First-principles data

r²SCAN+rVV10 gives SrLaAsSe (space group R3m) an rms vibrational amplitude of strontium along a single axis at T = 0 K of 0.043 Å, an rms vibrational amplitude of lanthanum along a single axis at T = 0 K of 0.036 Å, an rms vibrational amplitude of arsenic along a single axis at T = 0 K of 0.042 Å and an rms vibrational amplitude of selenium along a single axis at T = 0 K of 0.044 Å.
r²SCAN+rVV10 gives niobium tetrabromide (space group C2/m) an rms vibrational amplitude of niobium along a single axis at T = 0 K of 0.039 Å and an rms vibrational amplitude of bromine along a single axis at T = 0 K of 0.050 Å.